First-principles data

formula  space group  case  theory  volume [Å³ per atom]
intermetallic MoCo2  Cmcm, no. 63  at p = 15 GPa  r2SCAN meta-GGA  11.2
titanium vanadium boride TiVB4  P6/mmm, no. 191  -  rVV10  8.2
magnesium zinc selenide MgZnSe2  R3m, no. 160  -  r2SCAN meta-GGA  24.4
Y2In3SbTe6  Cm, no. 8  -  r2SCAN meta-GGA  35.0